Relaxed structures from a DFT study of the reaction O-Zr(C5H5)(NMe2)2* + H2O → O-Zr(C5H5)(NMe2)(OH)* + HNMe2 (co-reactant's ligand exchange; following O-H* + ZrCp(NMe2)3 → O-Zr(C5H5)(NMe2)2* + HNMe2; the grafted Zr is bonded to two O of the surface) on amorphous InGaZnO4 with 6.9 OH per nm²

They can include metastable forms and reference structures, such as a clean host or a free molecule. Learned potentials proposed many of the starting structures, and made any amorphous part.

A slab (C7Ga12H25In12NO56Zn12Zr), relaxed in r2SCAN+rVV10 with the first 49 atoms held:
126
Lattice="10.829 0 0 0.3179 10.7511 0 0 0 30" pbc="T T F"
H 6.159 1.301 6.038
H 9.985 6.903 6
O 6.706 1.677 6.732
H 1.831 8.44 6.737
O 10.09 6.826 6.95
O 8.868 9.608 7.05
H 6.772 5.285 7.134
O 2.513 8.651 7.381
H 3.297 10.146 7.561
Zn 3.717 7.121 7.902
Zn 6.086 3.032 8.03
O 6.423 4.947 7.963
O 2.601 5.678 8.016
In 7.698 0.346 8.124
Zn 0.766 6.134 8.088
Ga 9.493 8.29 8.071
O 3.888 10.652 8.162
O 5.386 7.717 8.442
O 4.489 2.702 9.114
O 0.259 7.92 9.051
O 1.716 3.176 9.243
Zn 1.709 9.127 9.236
Ga 4.83 9.322 9.173
O 7.258 2.042 9.269
In 2.622 1.39 9.402
H 9.552 5.044 9.396
O 10.501 5.272 9.447
O 6.345 10.305 9.376
O 8.415 7.617 9.45
In 3.377 4.463 9.578
In 6.727 6.307 9.645
O 9.246 10.389 9.787
O 0.994 0.127 9.881
O 3.435 8.629 10.243
In 5.629 1.426 10.6
O 8.09 4.944 10.619
O 4.987 5.459 10.582
Ga 10.218 0.599 10.681
O 9.913 2.411 10.734
Zn 8.079 2.971 10.749
In 10.23 7.105 10.838
In 7.68 9.351 10.783
In 0.573 3.853 10.89
O 3.678 0.929 11.12
O 2.184 5.177 11.183
Zn 4.381 7.154 11.381
O 6.287 7.765 11.385
O 6.467 2.804 11.964
Zn 2.419 8.977 11.968
O 0.566 8.497 11.886
O 6.603 0.094 11.952
O 1.513 2.341 12.138
O 10.376 5.549 12.201
Zn 5.722 4.568 12.272
Ga 8.664 4.99 12.448
O 8.769 8.337 12.405
O 9.973 0.361 12.527
Ga 2.844 1.195 12.864
O 3.283 7.338 12.898
Ga 7.137 7.594 13.13
Ga 10.261 9.352 13.051
O 8.902 3.378 13.329
In 2.459 5.386 13.257
O 7.179 5.742 13.25
O 2.9 10.144 13.343
In 10.722 2.211 13.469
In 6.457 1.21 13.605
O 4.367 4.579 13.665
O 4.371 1.623 13.889
O 5.908 8.643 14.051
Zn 4.025 8.686 14.143
O 0.97 4.168 14.352
O 1.541 1.366 14.556
Ga 4.667 3.192 14.82
O 10.697 9.482 14.834
O 6.514 2.809 15.032
O 7.722 10.723 15.027
Ga 8.314 3.257 15.11
H 5.281 5.869 15.141
O 8.078 7.686 15.156
Zn 1.735 10.265 15.188
O 2.354 6.181 15.325
O 9.692 2.023 15.447
Ga 6.918 9.172 15.509
H 2.496 7.123 15.574
Zn 9.207 0.213 15.748
Ga 0.753 5.363 15.732
O 2.935 8.793 15.776
O 5.646 5.96 16.034
O 8.573 4.713 16.124
Ga 7.446 6.156 16.065
Zn 9.858 8.174 16.074
In 1.315 2.494 16.242
O 3.462 3.234 16.256
O 10.477 6.504 16.564
H 3.404 8.999 16.592
H 3.514 4.1 16.685
O 1.195 0.558 17.04
H 5.685 8.125 17.132
O 6.154 8.972 17.136
O 0.622 4.171 17.192
O 9.495 9.715 17.248
H 0.636 0.298 17.78
H 9.106 2.056 17.79
H 8.723 9.731 17.823
O 7.955 6.492 17.854
Zr 9.748 5.16 18.108
H 1.539 6.791 18.162
H 7.763 7.348 18.244
H 6.979 3.605 18.322
C 9.012 2.749 18.613
H 0.78 8.316 18.65
C 7.898 3.568 18.888
C 1.01 7.287 18.975
N 10.647 6.556 19.368
H 0.179 2.61 19.599
C 10.019 3.042 19.561
H 1.704 7.363 19.825
C 8.214 4.361 20.017
C 9.518 4.028 20.436
H 7.565 5.099 20.462
H 9.945 8.213 20.467
C 10.127 7.132 20.589
H 9.183 6.676 20.883
H 10.06 4.475 21.253
H 10.833 7.027 21.428

A slab (C7Ga12H25In12NO56Zn12Zr), relaxed in r2SCAN+rVV10 with the first 49 atoms held:
126
Lattice="10.829 0 0 0.3179 10.7511 0 0 0 30" pbc="T T F"
H 6.159 1.301 6.038
H 9.985 6.903 6
O 6.706 1.677 6.732
H 1.831 8.44 6.737
O 10.09 6.826 6.95
O 8.868 9.608 7.05
H 6.772 5.285 7.134
O 2.513 8.651 7.381
H 3.297 10.146 7.561
Zn 3.717 7.121 7.902
Zn 6.086 3.032 8.03
O 6.423 4.947 7.963
O 2.601 5.678 8.016
In 7.698 0.346 8.124
Zn 0.766 6.134 8.088
Ga 9.493 8.29 8.071
O 3.888 10.652 8.162
O 5.386 7.717 8.442
O 4.489 2.702 9.114
O 0.259 7.92 9.051
O 1.716 3.176 9.243
Zn 1.709 9.127 9.236
Ga 4.83 9.322 9.173
O 7.258 2.042 9.269
In 2.622 1.39 9.402
H 9.552 5.044 9.396
O 10.501 5.272 9.447
O 6.345 10.305 9.376
O 8.415 7.617 9.45
In 3.377 4.463 9.578
In 6.727 6.307 9.645
O 9.246 10.389 9.787
O 0.994 0.127 9.881
O 3.435 8.629 10.243
In 5.629 1.426 10.6
O 8.09 4.944 10.619
O 4.987 5.459 10.582
Ga 10.218 0.599 10.681
O 9.913 2.411 10.734
Zn 8.079 2.971 10.749
In 10.23 7.105 10.838
In 7.68 9.351 10.783
In 0.573 3.853 10.89
O 3.678 0.929 11.12
O 2.184 5.177 11.183
Zn 4.381 7.154 11.381
O 6.287 7.765 11.385
O 6.467 2.804 11.964
Zn 2.419 8.977 11.968
O 0.562 8.502 11.883
O 6.575 0.079 11.952
O 1.523 2.348 12.14
O 10.378 5.549 12.203
Zn 5.719 4.567 12.261
O 8.761 8.337 12.422
O 9.977 0.359 12.527
Ga 8.667 4.985 12.45
Ga 2.865 1.207 12.879
O 3.281 7.335 12.896
Ga 7.127 7.586 13.129
Ga 10.259 9.352 13.057
O 7.178 5.738 13.241
O 8.909 3.372 13.328
In 2.45 5.376 13.256
O 2.922 10.144 13.341
In 10.733 2.206 13.468
In 6.464 1.221 13.591
O 4.351 4.558 13.629
O 4.388 1.649 13.909
O 5.906 8.594 14.116
Zn 4.024 8.684 14.136
O 0.966 4.15 14.37
O 1.556 1.358 14.552
Ga 4.718 3.235 14.843
O 10.715 9.459 14.835
O 7.79 10.7 14.933
O 6.548 2.775 15.05
Ga 8.34 3.246 15.117
H 5.271 5.812 15.091
O 8.053 7.649 15.214
Zn 1.745 10.265 15.194
O 2.335 6.181 15.304
O 9.721 2.015 15.449
H 2.468 7.131 15.533
Ga 6.977 9.181 15.505
Zn 9.238 0.204 15.739
Ga 0.747 5.355 15.746
O 2.919 8.767 15.761
O 5.66 5.613 15.955
O 8.607 4.707 16.12
Ga 7.402 6.101 16.08
Zn 9.86 8.162 16.091
In 1.341 2.503 16.232
O 3.491 3.225 16.269
O 10.488 6.502 16.594
H 3.354 8.864 16.613
H 3.563 4.071 16.733
O 1.241 0.565 17.047
O 0.628 4.164 17.206
O 6.418 9.137 17.231
O 9.497 9.715 17.246
H 6.057 9.978 17.526
H 8.661 9.688 17.726
H 0.667 0.313 17.778
H 9.207 2.024 17.79
O 7.905 6.449 17.859
Zr 9.732 5.146 18.11
H 7.009 3.502 18.239
H 1.506 6.809 18.237
H 7.637 7.284 18.253
C 9.058 2.713 18.608
H 0.715 8.327 18.703
C 7.908 3.494 18.839
C 0.947 7.3 19.034
N 10.582 6.555 19.39
C 10.021 3.047 19.588
H 0.194 2.651 19.66
H 1.614 7.382 19.905
C 8.155 4.302 19.975
C 9.454 4.016 20.441
H 7.467 5.021 20.391
H 9.797 8.211 20.43
C 9.999 7.138 20.578
H 9.055 6.663 20.841
H 9.951 4.485 21.274
H 10.672 7.062 21.448

A slab (C7Ga12H25In12NO56Zn12Zr), relaxed in r2SCAN+rVV10 with the first 49 atoms held:
126
Lattice="10.829 0 0 0.3179 10.7511 0 0 0 30" pbc="T T F"
H 6.159 1.301 6.038
H 9.985 6.903 6
O 6.706 1.677 6.732
H 1.831 8.44 6.737
O 10.09 6.826 6.95
O 8.868 9.608 7.05
H 6.772 5.285 7.134
O 2.513 8.651 7.381
H 3.297 10.146 7.561
Zn 3.717 7.121 7.902
Zn 6.086 3.032 8.03
O 6.423 4.947 7.963
O 2.601 5.678 8.016
In 7.698 0.346 8.124
Zn 0.766 6.134 8.088
Ga 9.493 8.29 8.071
O 3.888 10.652 8.162
O 5.386 7.717 8.442
O 4.489 2.702 9.114
O 0.259 7.92 9.051
O 1.716 3.176 9.243
Zn 1.709 9.127 9.236
Ga 4.83 9.322 9.173
O 7.258 2.042 9.269
In 2.622 1.39 9.402
H 9.552 5.044 9.396
O 10.501 5.272 9.447
O 6.345 10.305 9.376
O 8.415 7.617 9.45
In 3.377 4.463 9.578
In 6.727 6.307 9.645
O 9.246 10.389 9.787
O 0.994 0.127 9.881
O 3.435 8.629 10.243
In 5.629 1.426 10.6
O 8.09 4.944 10.619
O 4.987 5.459 10.582
Ga 10.218 0.599 10.681
O 9.913 2.411 10.734
Zn 8.079 2.971 10.749
In 10.23 7.105 10.838
In 7.68 9.351 10.783
In 0.573 3.853 10.89
O 3.678 0.929 11.12
O 2.184 5.177 11.183
Zn 4.381 7.154 11.381
O 6.287 7.765 11.385
O 6.467 2.804 11.964
Zn 2.419 8.977 11.968
O 0.561 8.502 11.882
O 6.574 0.077 11.954
O 1.526 2.361 12.147
O 10.386 5.551 12.203
Zn 5.717 4.57 12.268
Ga 8.675 4.989 12.445
O 8.76 8.331 12.433
O 9.978 0.351 12.529
Ga 2.867 1.206 12.879
O 3.272 7.33 12.89
Ga 7.121 7.574 13.106
Ga 10.265 9.344 13.068
O 8.917 3.373 13.309
In 2.438 5.382 13.272
O 7.195 5.736 13.253
O 2.937 10.141 13.334
In 10.735 2.2 13.466
In 6.468 1.221 13.595
O 4.357 4.583 13.645
O 4.393 1.661 13.903
O 5.911 8.539 14.103
Zn 4.028 8.672 14.13
O 0.981 4.175 14.418
O 1.563 1.345 14.535
Ga 4.733 3.246 14.832
O 10.723 9.443 14.849
O 7.765 10.688 14.945
O 6.562 2.789 15.046
Ga 8.354 3.265 15.096
Zn 1.771 10.251 15.21
H 5.276 5.918 15.283
O 2.342 6.204 15.338
O 8.06 7.686 15.321
O 9.711 2.012 15.422
Ga 6.918 9.183 15.515
H 2.503 7.144 15.593
Zn 9.223 0.204 15.706
Ga 0.773 5.372 15.825
O 2.975 8.777 15.779
O 8.661 4.727 16.094
O 5.722 5.619 16.087
Ga 7.464 6.121 16.145
Zn 9.881 8.154 16.141
In 1.396 2.503 16.204
O 3.527 3.228 16.274
H 3.532 8.949 16.55
H 3.593 4.073 16.74
O 10.508 6.499 16.719
O 1.289 0.568 17.028
O 5.952 9.253 17.043
O 0.649 4.108 17.222
O 9.538 9.761 17.239
H 5.927 10.146 17.4
H 0.74 0.305 17.773
H 9.669 1.827 17.827
H 7.239 2.97 17.752
O 8.043 6.471 17.934
H 8.803 9.764 17.858
Zr 9.735 5.01 18.146
C 7.993 3.109 18.515
C 9.268 2.511 18.558
H 7.367 6.674 18.583
H 10.069 7.976 18.766
H 0.988 7.903 19.009
C 10.845 7.589 19.421
C 7.882 3.967 19.634
N 10.747 6.15 19.565
C 9.94 2.987 19.71
H 7.023 4.572 19.883
H 0.11 2.709 20.011
C 9.075 3.875 20.381
H 10.729 8.083 20.397
H 1.803 6.061 20.493
C 0.766 5.731 20.659
H 0.788 4.649 20.768
H 9.295 4.422 21.283
H 0.445 6.169 21.618

A slab (C7Ga12H25In12NO56Zn12Zr), relaxed in r2SCAN+rVV10 with the first 49 atoms held:
126
Lattice="10.829 0 0 0.3179 10.7511 0 0 0 30" pbc="T T F"
H 6.159 1.301 6.038
H 9.985 6.903 6
O 6.706 1.677 6.732
H 1.832 8.44 6.737
O 10.09 6.826 6.95
O 8.868 9.608 7.05
H 6.772 5.285 7.134
O 2.513 8.651 7.381
H 3.297 10.146 7.561
Zn 3.717 7.121 7.902
Zn 6.086 3.032 8.03
O 6.423 4.947 7.963
O 2.601 5.678 8.016
In 7.698 0.346 8.124
Zn 0.766 6.134 8.088
Ga 9.493 8.29 8.071
O 3.888 10.652 8.162
O 5.386 7.717 8.442
O 4.489 2.702 9.114
O 0.259 7.92 9.051
O 1.716 3.176 9.243
Zn 1.709 9.127 9.236
Ga 4.83 9.322 9.173
O 7.258 2.042 9.269
In 2.622 1.39 9.402
H 9.552 5.044 9.396
O 10.501 5.272 9.447
O 8.415 7.617 9.45
O 6.345 10.305 9.376
In 3.377 4.463 9.578
In 6.727 6.307 9.645
O 9.246 10.39 9.787
O 0.994 0.127 9.881
O 3.435 8.628 10.243
In 5.629 1.426 10.6
O 8.09 4.944 10.619
O 4.987 5.459 10.582
Ga 10.218 0.599 10.681
O 9.913 2.411 10.734
Zn 8.079 2.971 10.749
In 10.23 7.105 10.838
In 7.68 9.351 10.783
In 0.573 3.853 10.89
O 3.678 0.929 11.12
O 2.184 5.177 11.183
Zn 4.381 7.154 11.381
O 6.286 7.765 11.385
O 6.467 2.804 11.964
Zn 2.419 8.978 11.968
O 0.559 8.51 11.877
O 6.572 0.069 11.97
O 1.536 2.336 12.106
O 10.39 5.544 12.204
Zn 5.665 4.558 12.276
Ga 8.673 4.982 12.429
O 9.974 0.333 12.531
O 8.76 8.321 12.468
Ga 2.89 1.198 12.88
O 3.308 7.324 12.904
Ga 7.103 7.559 13.061
Ga 10.288 9.328 13.106
O 8.916 3.326 13.219
O 7.187 5.731 13.222
In 2.319 5.435 13.265
O 3.028 10.117 13.331
In 10.757 2.176 13.445
In 6.514 1.229 13.61
O 4.293 4.636 13.674
O 4.438 1.688 13.894
O 5.991 8.444 14.2
Zn 4.077 8.623 14.171
O 0.942 4.076 14.427
O 1.618 1.351 14.491
O 1.233 6.631 14.714
Ga 4.763 3.275 14.803
O 10.758 9.528 14.877
O 6.616 2.862 15.025
Ga 8.402 3.338 15.017
O 7.77 10.714 15.016
H 5.924 5.819 15.134
H 1.751 7.295 15.216
Zn 1.849 10.301 15.227
O 9.723 2.077 15.434
Ga 0.185 5.349 15.643
Ga 6.951 9.184 15.605
Zn 9.24 0.261 15.72
O 9.058 4.92 15.688
O 8.244 7.854 15.731
O 2.884 8.692 15.736
In 1.463 2.613 16.118
O 6.132 5.638 16.059
O 3.599 3.255 16.278
Zn 10.115 8.315 16.32
Ga 7.846 6.182 16.404
H 3.396 8.778 16.55
H 3.686 4.063 16.799
O 1.425 0.695 17.02
O 10.527 6.613 17.037
O 5.81 9.352 17.004
O 0.729 4.259 17.132
H 5.701 10.272 17.264
O 9.91 10.007 17.372
H 0.724 0.437 17.631
H 10.021 1.964 18.136
H 9.243 10.023 18.063
H 6.601 4.514 18.328
N 8.076 6.043 18.342
Zr 10.291 5.139 18.529
H 5.991 6.113 18.724
H 9.118 7.862 18.695
H 7.343 8.013 18.749
C 6.836 5.431 18.865
C 10.02 2.615 18.999
C 8.195 7.368 18.998
H 7.872 3.101 19.199
H 0.779 7.138 19.216
C 8.884 3.239 19.541
H 1.343 2.749 19.562
C 0.318 3.032 19.749
O 0.438 6.39 19.718
H 6.927 5.214 19.933
H 8.23 7.241 20.085
C 9.304 4.051 20.628
C 10.698 3.897 20.765
H 8.674 4.663 21.256
H 0.493 4.424 21.468

A slab (C9Ga12H32In12N2O56Zn12Zr), relaxed in r2SCAN+rVV10 with the first 49 atoms held:
136
Lattice="10.829 0 0 0.3179 10.7511 0 0 0 30" pbc="T T F"
H 6.159 1.301 6.038
H 9.985 6.903 6
O 6.706 1.677 6.732
H 1.831 8.44 6.737
O 10.09 6.826 6.95
O 8.868 9.608 7.05
H 6.772 5.285 7.134
O 2.513 8.651 7.381
H 3.297 10.146 7.561
Zn 3.717 7.121 7.902
Zn 6.086 3.032 8.03
O 6.423 4.947 7.963
O 2.601 5.678 8.016
In 7.698 0.346 8.124
Zn 0.766 6.134 8.088
Ga 9.493 8.29 8.071
O 3.888 10.652 8.162
O 5.386 7.717 8.442
O 4.489 2.702 9.114
O 0.259 7.92 9.051
O 1.716 3.176 9.243
Zn 1.709 9.127 9.236
Ga 4.83 9.322 9.173
O 7.258 2.042 9.269
In 2.622 1.39 9.402
H 9.552 5.044 9.396
O 10.501 5.272 9.447
O 6.345 10.305 9.376
O 8.415 7.617 9.45
In 3.377 4.463 9.578
In 6.727 6.307 9.645
O 9.246 10.389 9.787
O 0.994 0.127 9.881
O 3.435 8.629 10.243
In 5.629 1.426 10.6
O 8.09 4.944 10.619
O 4.987 5.459 10.582
Ga 10.218 0.599 10.681
O 9.913 2.411 10.734
Zn 8.079 2.971 10.749
In 10.23 7.105 10.838
In 7.68 9.351 10.783
In 0.573 3.853 10.89
O 3.678 0.929 11.12
O 2.184 5.177 11.183
Zn 4.381 7.154 11.381
O 6.287 7.765 11.385
O 6.467 2.804 11.964
Zn 2.419 8.977 11.968
O 0.563 8.508 11.878
O 6.577 0.071 11.972
O 1.53 2.329 12.101
O 10.385 5.542 12.202
Zn 5.659 4.551 12.268
Ga 8.67 4.979 12.432
O 9.978 0.333 12.533
O 8.767 8.322 12.472
Ga 2.885 1.198 12.877
O 3.319 7.328 12.915
Ga 7.106 7.564 13.056
Ga 10.3 9.329 13.112
O 8.909 3.315 13.204
O 7.178 5.733 13.219
In 2.33 5.432 13.264
O 3.024 10.115 13.336
In 10.761 2.18 13.457
In 6.522 1.243 13.609
O 4.286 4.612 13.647
O 4.438 1.659 13.896
O 6.016 8.469 14.195
Zn 4.102 8.641 14.158
O 0.965 4.08 14.416
O 1.628 1.364 14.492
O 1.183 6.65 14.665
Ga 4.721 3.253 14.796
O 10.797 9.551 14.879
O 7.453 0.001 15.04
O 6.596 2.897 15.011
Ga 8.388 3.348 15.003
H 6.288 5.712 15.042
H 1.677 7.329 15.156
Zn 1.884 10.314 15.232
O 9.713 2.098 15.432
O 9.075 4.947 15.592
Ga 0.173 5.341 15.614
Ga 6.957 9.209 15.609
Zn 9.252 0.277 15.717
O 8.302 7.954 15.782
O 2.963 8.709 15.782
O 6.324 5.755 16.01
In 1.53 2.643 16.122
O 3.59 3.337 16.271
Zn 10.182 8.372 16.359
Ga 8.044 6.26 16.464
H 3.417 6.707 16.498
H 3.542 8.931 16.528
H 3.565 4.289 16.569
H 4.801 5.984 16.561
O 3.854 5.926 16.864
O 1.479 0.719 17.024
O 10.452 6.605 16.988
O 5.739 9.379 16.951
O 0.738 4.292 17.12
H 5.687 10.285 17.27
O 10 10.072 17.387
H 0.752 0.461 17.605
H 10.01 2.027 18.063
H 1.778 7.044 18.105
H 9.349 10.082 18.095
H 6.648 4.592 18.324
N 8.149 6.096 18.401
Zr 10.385 5.175 18.578
H 6.054 6.191 18.74
H 9.19 7.91 18.773
H 7.408 8.067 18.784
C 6.889 5.495 18.883
C 10.039 2.636 18.956
C 1.565 7.38 19.117
C 8.257 7.423 19.051
H 1.268 8.44 19.07
H 7.913 3.197 19.196
H 1.372 2.671 19.494
C 8.933 3.286 19.529
C 0.359 2.984 19.703
N 0.528 6.567 19.736
H 2.503 7.322 19.687
H 6.952 5.255 19.948
H 8.26 7.302 20.141
C 9.393 4.039 20.644
C 10.783 3.827 20.757
C 0.372 6.94 21.122
H 10.977 8.014 21.209
H 8.779 4.632 21.306
H 0.607 4.265 21.495
H 10.384 6.398 21.596
H 1.289 6.759 21.705

A slab (C9Ga12H32In12N2O56Zn12Zr), relaxed in r2SCAN+rVV10 with the first 49 atoms held:
136
Lattice="10.829 0 0 0.3179 10.7511 0 0 0 30" pbc="T T F"
H 6.159 1.301 6.038
H 9.985 6.903 6
O 6.706 1.677 6.732
H 1.831 8.44 6.737
O 10.09 6.826 6.95
O 8.868 9.608 7.05
H 6.772 5.285 7.134
O 2.513 8.651 7.381
H 3.297 10.146 7.561
Zn 3.717 7.121 7.902
Zn 6.086 3.032 8.03
O 6.423 4.947 7.963
O 2.601 5.678 8.016
In 7.698 0.346 8.124
Zn 0.766 6.134 8.088
Ga 9.493 8.29 8.071
O 3.888 10.652 8.162
O 5.386 7.717 8.442
O 4.489 2.702 9.114
O 0.259 7.92 9.051
O 1.716 3.176 9.243
Zn 1.709 9.127 9.236
Ga 4.83 9.322 9.173
O 7.258 2.042 9.269
In 2.622 1.39 9.402
H 9.552 5.044 9.396
O 10.501 5.272 9.447
O 6.345 10.305 9.376
O 8.415 7.617 9.45
In 3.377 4.463 9.578
In 6.727 6.307 9.645
O 9.246 10.389 9.787
O 0.994 0.127 9.881
O 3.435 8.629 10.243
In 5.629 1.426 10.6
O 8.09 4.944 10.619
O 4.987 5.459 10.582
Ga 10.218 0.599 10.681
O 9.913 2.411 10.734
Zn 8.079 2.971 10.749
In 10.23 7.105 10.838
In 7.68 9.351 10.783
In 0.573 3.853 10.89
O 3.678 0.929 11.12
O 2.184 5.177 11.183
Zn 4.381 7.154 11.381
O 6.287 7.765 11.385
O 6.467 2.804 11.964
Zn 2.419 8.977 11.968
O 0.566 8.503 11.881
O 6.582 0.073 11.975
O 1.525 2.327 12.098
O 10.387 5.545 12.204
Zn 5.663 4.55 12.269
Ga 8.672 4.982 12.431
O 9.977 0.331 12.531
O 8.769 8.323 12.463
Ga 2.882 1.202 12.873
O 3.321 7.332 12.917
Ga 7.111 7.566 13.058
Ga 10.299 9.327 13.107
O 8.914 3.32 13.202
O 7.181 5.735 13.224
In 2.333 5.433 13.262
O 3.018 10.12 13.333
In 10.758 2.176 13.457
In 6.505 1.221 13.625
O 4.29 4.62 13.651
O 4.43 1.666 13.892
O 6.015 8.485 14.181
Zn 4.104 8.655 14.152
O 0.969 4.076 14.415
O 1.633 1.371 14.489
O 1.216 6.638 14.695
Ga 4.723 3.255 14.794
O 10.793 9.555 14.873
O 6.594 2.898 15.001
Ga 8.385 3.336 14.998
H 6.325 5.733 15.057
O 7.719 10.736 15.091
H 1.697 7.332 15.177
Zn 1.864 10.321 15.219
O 9.697 2.072 15.416
O 9.091 4.913 15.615
Ga 0.186 5.328 15.618
Ga 6.966 9.158 15.629
Zn 9.217 0.262 15.725
O 8.347 7.918 15.699
O 2.957 8.726 15.777
O 6.356 5.789 16.025
In 1.546 2.637 16.126
O 3.596 3.352 16.272
Zn 10.199 8.363 16.344
Ga 8.1 6.26 16.47
H 3.455 6.698 16.451
H 3.489 8.989 16.543
H 3.581 4.295 16.587
H 4.844 5.978 16.552
O 3.907 5.969 16.898
O 1.451 0.712 17.013
O 10.444 6.593 16.986
O 5.831 9.168 17.049
O 0.762 4.287 17.125
H 5.611 8.253 17.263
O 9.975 10.048 17.385
H 0.724 0.463 17.598
H 9.978 2.013 18.049
H 1.789 7.009 18.09
H 9.307 10.046 18.076
H 6.654 4.622 18.333
N 8.173 6.105 18.412
Zr 10.398 5.153 18.58
H 6.081 6.222 18.773
H 9.253 7.894 18.797
H 7.478 8.088 18.834
C 10.023 2.619 18.943
C 6.912 5.516 18.897
H 1.27 8.408 19.049
C 1.579 7.352 19.102
C 8.314 7.42 19.08
H 7.906 3.202 19.206
H 1.361 2.622 19.465
C 8.931 3.28 19.529
C 0.354 2.948 19.683
N 0.558 6.532 19.737
H 2.522 7.307 19.665
H 6.979 5.267 19.961
H 8.327 7.284 20.167
C 9.41 4.021 20.644
C 10.798 3.791 20.744
C 0.421 6.904 21.125
H 11.016 7.976 21.215
H 8.81 4.618 21.315
H 0.635 4.217 21.477
H 10.446 6.354 21.613
H 1.349 6.732 21.692

A slab (C9Ga12H32In12N2O56Zn12Zr), relaxed in r2SCAN+rVV10 with the first 49 atoms held:
136
Lattice="10.829 0 0 0.3179 10.7511 0 0 0 30" pbc="T T F"
H 6.159 1.301 6.038
H 9.985 6.903 6
O 6.706 1.677 6.732
H 1.831 8.44 6.737
O 10.09 6.826 6.95
O 8.868 9.608 7.05
H 6.772 5.285 7.134
O 2.513 8.651 7.381
H 3.297 10.146 7.561
Zn 3.717 7.121 7.902
Zn 6.086 3.032 8.03
O 6.423 4.947 7.963
O 2.601 5.678 8.016
In 7.698 0.346 8.124
Zn 0.766 6.134 8.088
Ga 9.493 8.29 8.071
O 3.888 10.652 8.162
O 5.386 7.717 8.442
O 4.489 2.702 9.114
O 0.259 7.92 9.051
O 1.716 3.176 9.243
Zn 1.709 9.127 9.236
Ga 4.83 9.322 9.173
O 7.258 2.042 9.269
In 2.622 1.39 9.402
H 9.552 5.044 9.396
O 10.501 5.272 9.447
O 6.345 10.305 9.376
O 8.415 7.617 9.45
In 3.377 4.463 9.578
In 6.727 6.307 9.645
O 9.246 10.389 9.787
O 0.994 0.127 9.881
O 3.435 8.629 10.243
In 5.629 1.426 10.6
O 8.09 4.944 10.619
O 4.987 5.459 10.582
Ga 10.218 0.599 10.681
O 9.913 2.411 10.734
Zn 8.079 2.971 10.749
In 10.23 7.105 10.838
In 7.68 9.351 10.783
In 0.573 3.853 10.89
O 3.678 0.929 11.12
O 2.184 5.177 11.183
Zn 4.381 7.154 11.381
O 6.287 7.765 11.385
O 6.467 2.804 11.964
Zn 2.419 8.977 11.968
O 0.562 8.506 11.881
O 6.585 0.071 11.977
O 1.522 2.32 12.086
O 10.374 5.529 12.202
Zn 5.68 4.57 12.29
O 9.962 0.339 12.529
Ga 8.664 4.948 12.469
O 8.763 8.323 12.486
Ga 2.881 1.189 12.863
O 3.337 7.34 12.916
Ga 7.101 7.548 13.06
Ga 10.296 9.336 13.105
O 7.168 5.725 13.226
O 8.891 3.302 13.296
In 2.332 5.452 13.252
O 3.034 10.111 13.327
In 10.747 2.197 13.437
In 6.583 1.279 13.587
O 4.269 4.619 13.655
O 4.448 1.618 13.862
O 6.058 8.448 14.249
Zn 4.137 8.652 14.157
O 0.991 4.095 14.408
O 1.63 1.371 14.47
Ga 4.696 3.212 14.728
O 1.254 6.678 14.689
O 6.574 2.96 14.906
O 10.804 9.59 14.864
O 7.476 0.056 15.08
Ga 8.425 3.393 15.168
H 1.792 7.328 15.183
Zn 1.916 10.333 15.215
O 9.824 2.143 15.477
O 9.143 5.083 15.501
Ga 0.204 5.381 15.582
H 6.35 5.573 15.592
Zn 9.293 0.325 15.715
O 2.946 8.726 15.734
Ga 6.978 9.25 15.652
O 8.316 8.025 15.967
In 1.421 2.631 16.102
O 3.599 3.219 16.26
Zn 10.249 8.448 16.358
O 6.584 5.562 16.532
H 3.484 8.838 16.529
H 3.656 4.056 16.738
Ga 8.306 6.328 16.686
O 1.474 0.734 17.035
H 7.094 4.143 16.993
O 10.491 6.663 16.986
O 5.739 9.484 16.965
H 7.127 2.582 17.149
O 0.824 4.364 17.11
H 5.529 10.414 17.094
O 7.712 3.35 17.199
O 10.081 10.154 17.403
H 0.705 0.455 17.553
H 2.051 7.032 17.672
H 9.403 10.126 18.084
H 10.175 2.178 18.488
H 1.682 8.541 18.518
Zr 10.711 5.326 18.674
N 8.497 6.253 18.667
C 1.99 7.491 18.659
H 9.627 8.055 18.818
H 7.009 4.771 18.985
H 7.858 8.275 18.955
H 3.004 7.504 19.085
H 6.446 6.43 19.165
C 8.706 7.62 19.201
C 10.38 2.852 19.308
C 7.289 5.755 19.346
H 1.774 2.832 19.453
N 1.07 6.773 19.526
C 0.826 3.207 19.811
H 8.353 3.523 19.866
C 9.415 3.586 20.019
H 8.791 7.58 20.293
H 7.456 5.699 20.428
C 0.642 4.146 20.846
C 1.154 7.283 20.874
H 0.951 8.365 20.891
C 10.087 4.4 20.968
H 2.156 7.141 21.308
H 1.428 4.616 21.414
H 0.427 6.805 21.53
H 9.617 5.068 21.675
